DFT results

Compound & Symmetry & Theory & Remark & Result \\
\hline
orthorhombic K3Cu3Th2S7 & Cmcm & DFT (r2SCAN) & - & hole mass (along a) 0.56 m_e \\
cubic Cs2BaCdCl6 & Fm-3m & r2SCAN+rVV10 & - & volume 34.2 Å³/atom \\
orthorhombic YBiRu2O7 & Imma & DFT (r2SCAN) & - & net magnetic moment 0.00 μB/atom \\
cubic KAg3S2 & Fd-3m & DFT (r2SCAN) & elastically unstable & density 5.03 g/cm³ \\